Computed values

Q: What does HSE06 give for a substitutional F impurity (F$_\text{C}$) in diamond (C) (charge +2, spin 1/2, about C3v symmetry, nucleus: C with 4 C at 1.53 to 1.55 Å, 2.53 Å from the atom with the most spin, mean of 3 alike, the higher in isotropic coupling's size of 2 such)?
A: The isotropic ¹³C hyperfine coupling a is 10.2 MHz, the axial ¹³C hyperfine coupling b (A∥ = a + 2b) is 0.82 MHz, the net spin on the atom (in its Voronoi cell) is 0.006 electrons, the net s spin on the atom (in its PAW sphere) is 0.001 electrons and the net p spin on the atom (in its PAW sphere) is 0.002 electrons.

Q: What does HISS + transition-state theory with r2SCAN prefactors give for H_i defect in amorphous In-Zn oxide, cation ratio In:Zn = 1:5 (number of atoms: 150, sample index: 5) (remark: a learned potential made the glass; the activation energy is too high, to judge by measurements)?
A: The log10 of the defect's diffusivity in cm²/s (charge +1, at 100 °C) is -18.3, the log10 of the defect's diffusivity in cm²/s (charge +1, at 200 °C) is -14.6, the log10 of the defect's diffusivity in cm²/s (charge +1, at 300 °C) is -12.1 and the log10 of the defect's diffusivity in cm²/s (charge +1, at 400 °C) is -10.4.